Calculated properties

According to DFT (r2SCAN), an O atom (bonded to 3 Ga; 3.00 Å from the defect) at an O vacancy holding two H (charge 0; as two H on metals; the missing O was bonded to 1 In and 2 Ga; nearest metals Ga at 2.0 Å, In at 2.0 Å, Ga at 2.4 Å, Ga at 3.0 Å and Ga at 3.2 Å) in amorphous In-Ga mixed oxide with a molar In-to-Ga ratio of 1:5 (remark: not checked against measurements; a learned potential made the glass; with the core hole its sign may differ) has an O 1s BE shift (initial state only) vs. mean O BE of the defect-free film of 0.37 eV and a defect-induced initial-state shift in the O 1s binding energy of the same atom of 0.30 eV.